According to r²SCAN, triclinic YB₃O₆ [P1] has a magnetic moment per atom of 0.00 μB per atom. According to r²SCAN, orthorhombic Ir₃Si₄ [Pnma] has a magnetic moment per atom of 0.00 μB per atom. At the r2SCAN+rVV10 level, triclinic Au₂SiS₃ [P1̄] shows a magnetic moment per atom of 0.00 μB per atom. According to B3LYP, monoclinic Bi₇AlSi₈O₂₈ [C2] has a magnetic moment per atom of 0.00 μB per atom. According to HSEsol, orthorhombic Mg₃₁GeTe₂₄S₈ [Cmm2] has a magnetic moment per atom of 0.00 μB per atom. At the r²SCAN level, monoclinic Ti₄VN₅ [C2/m] shows a magnetic moment per atom of 0.00 μB per atom. According to r²SCAN, tetragonal Tl₄MoO₅ [I4̄] has a magnetic moment per atom of 0.00 μB per atom. At the r2SCAN+rVV10 level, Ca2ZnSb2 [I-42d] shows a magnetic moment per atom of 0.00 μB per atom. At the r²SCAN level, triclinic ScSeS [P1̄] shows a magnetic moment per atom of 0.00 μB per atom. At the r²SCAN level, rhombohedral Fe₃Ni₃In₂N₂ [R3̄m] shows a magnetic moment per atom of 0.21 μB per atom. According to r2SCAN+rVV10, cubic Bi₁₂ZnO₂₀ [I23] (remark: the magnetic order is undecided) has a magnetic moment per atom of 0.03 μB per atom. At the HSE level, Th3GeSi4 [Amm2] shows a magnetic moment per atom of 0.00 μB per atom. According to r²SCAN, monoclinic ZnSBr₂ [C2] has a magnetic moment per atom of 0.00 μB per atom. According to r²SCAN, rhombohedral Zr₄MoC₅ [R3̄m] has a magnetic moment per atom of 0.00 μB per atom. At the r2SCAN+rVV10 level, Tm2SbTe3 [P-4m2] (remark: 4f moments left out) shows a magnetic moment per atom of 0.00 μB per atom. According to r2SCAN+U, trigonal WTeO₆ [P3̄m1] has a magnetic moment per atom of 0.00 μB per atom.